DFT results

Crystal, Space group, Functional, Formation enthalpy [eV per atom]
Ba2Ni3Si5, Ibam, r2SCAN, -0.4
CrMnPt14, P4/mmm, r2SCAN, -0.2
Y2Ni3, Cmce, r2SCAN, -0.4
ZrRh4Si2, Pnma, r2SCAN, -1.0
EuCuScSe2S, Cmcm, r2SCAN, -1.7
Nb4Cr2C3P3, C2/c, r2SCAN, -0.6
AgGa4, Imma, r2SCAN, 0.1
TmSc2Cu, Pnma, r2SCAN, -0.1
C12H10CuN4O4, P21/c, r2SCAN+rVV10, 0.0
FrSc5S8, C2/m, r2SCAN, -2.2
CoNbSe4, Pmn21, r2SCAN+rVV10, -0.7
Ti9Ta4Al11, Cmmm, r2SCAN, -0.3
Sr2La3Sn4, P21/c, r2SCAN, -0.9
ordered LiMg0.5Zn0.5As, P-4m2, r2SCAN, -0.7
CsAgGa2I8, P-3, r2SCAN+rVV10, -0.8
CaLa2Cu, P4mm, r2SCAN, 0.0
K2MgGeSe4, I-42m, r2SCAN+rVV10, -1.1
Cs6CaF8, R-3, r2SCAN, -3.1
C12H28N2O4Pd, P-1, r2SCAN+rVV10, -0.3
CoZn2Al6, P-62m, r2SCAN, -0.1
Cs3PdH5, P4/mbm, r2SCAN, -0.3
Ba8Au2Sb, Cm, r2SCAN, -0.5
Ba2Np3S8, C2/m, r2SCAN+rVV10, -2.0
NaTlMnCl5, C2/c, r2SCAN+U+rVV10, -1.3